Within PET-OMat-S (machine-learned potential), a neutral ruthenium antisite on the nickel site (site 1 of 2) in tetragonal Y4RuNi3 (P4/mmm) (32 atoms per supercell, pure elements as reference) is found to have a formation energy of 0.09 eV.